When a C atom (in C13H17HfO; bonded to 3 H and O) of the adsorbed product of the step O-H* + Hf(MeCp)2Me(OMe) → O-Hf(MeCp)2(OMe)* + CH4 on surface-hydroxylated (0001) α-Al2O3 (areal density of bridging OH = 15.3 nm⁻²) (coverage 0.73 per nm²) is calculated with PBEsol ΔSCF on r²SCAN+rVV10 geometries (remark: its lab check passed, but had no case like this; the product may have lower forms), the core-level C 1s binding energy (from the vacuum level of the adsorbate-free surface, calibrated to one measured line) is 290.46 eV.

When HI adsorbate on a bare silicon (100) substrate, p(2×2) buckled-dimer surface (coverage 0.85 per nm², intact) is calculated with r²SCAN+rVV10 (remark: at best metastable, as a reacted form is lower in r2SCAN+rVV10), the net Bader charge on the adsorbate is -0.02 e and the vacuum level shift on adsorption is -0.13 eV.

We ran r2SCAN on a Ga atom (bonded to 4 O at 1.82 to 1.90 Å) in amorphous oxide with a metal composition of In:Ga:Zn = 2:1:2 (defect-free, quenched sample 3) (remark: such values missed their lab check; a learned potential made the glass) and found that its quadrupole coupling C_Q of ⁷¹Ga is -11.8 MHz and its field-gradient asymmetry η is 0.68.

We ran transition-state theory on ωB97M-V//r²SCAN+rVV10 on the reaction O-H* + Hf(NMe2)4 → O-Hf(NMe2)3* + HNMe2 (Hf(NMe2)4 = tetrakis(dimethylamido)hafnium) at a full inhibitor layer of butanethiol (bound by BuSH + OH* → C4H9S* + H2O; 3.1 per nm²), less one molecule per cell, on amorphous Ta2O5 with 4.7 OH/nm² (1.27 nm² cell, gas at 10 Pa) (remark: not checked against measurements; an upper limit; one patch of a glass that a learned potential made; other bonds change too; the slab has a lower form; with estimated vibrations) and found that its Arrhenius activation energy of desorption of the gaseous product (250 °C) is 1.80 eV and its log10 of the rate constant of desorption of the gaseous product in s⁻¹ (250 °C) is 0.9.

When the neutral hydrolysis of the Si–H bond of SiGeSn in aqueous media (cluster model: Si(SiH3)(SnH3)(OH)–H) (3 further explicit waters, in pure water, direct path with no adduct) is calculated with ωB97M-V/SMD//B3LYP-D4 (remark: this method missed its lab check), the Gibbs energy of the reactant complex relative to the separated reactants (25 °C) is 14.0 kJ/mol, the Gibbs energy of the transition state relative to the separated reactants (Si-O forms, Si-H breaks and 3 H transfers, 25 °C) is 113.3 kJ/mol and the Gibbs energy of the product complex relative to the separated reactants (25 °C) is -64.3 kJ/mol.

We ran r²SCAN+rVV10 on a (001)-oriented ferroelectric Hf0.5Zr0.5O2 film (Pca2_1) sandwiched between short-circuited NbN(001) electrodes (8 cation planes thick, ordered alloy, rock-salt NbN strained to fit the film, abrupt single-domain model, polarization counted from cubic fluorite, at the interface that the polarization points toward) (remark: not checked against measurements; the electrode is strained by up to 6.6%; the film became distorted at an interface) and found that its areal density of contacts from the film's Hf to the electrode's Nb is 13.3 per nm², its shortest length of contacts from the film's Hf to the electrode's Nb is 3.18 Å and its mean length of contacts from the film's Hf to the electrode's Nb is 3.45 Å.

When SiMe3(NHSiMe3) adsorbed on bare Ir(111) (coverage 0.98 per nm², intact) is calculated with vdW-DF2 (remark: the same calculation in r2SCAN+rVV10 missed its lab check; at best metastable, as a reacted form is lower in r2SCAN+rVV10), the adsorption energy (negative if bound) is -0.68 eV.

When the reaction MoO2Cl2 → MoO2Cl* + Cl* at a full inhibitor layer of ethanol (bound by EtOH → C2H5O* + ½ H2; 5.4 per nm²) on Co (0001), bare (1.47 nm² cell) is calculated with optB88-vdW//r²SCAN+rVV10 (remark: not checked against measurements; from a constrained structure, not a true saddle; the inhibitors move aside, over an unknown barrier; the top may be a constrained point on the way into the layer), the transition-state energy (relative to the separated reactants) is -0.32 eV.